DFT results

Zr3PtGa3 in C2/m by DFT-r2SCAN -> perceptual lightness L* 75, color coordinate a* 1, color parameter b* 5, metric chroma C*ab 5